DFT results

Task: estimate the GGA-PBEsol result for NiRuSi4 (space group P4/mmm, tetragonal) (remark: doubtful: it includes the strain energy of another functional's geometry).
Answer: energy of mixing from NiSi2 and RuSi2 in the Fm-3m structure -55.67 meV/atom